| Crystal | Space group | Case | Method | Remark | Dissolution energy of Cu, referenced to bulk Cu [eV] |
|---|---|---|---|---|---|
| WSi₂ | I4/mmm | Cuᵢ defect | r2SCAN | not checked against measurements; may not be converged with the cell's size | 3.46 |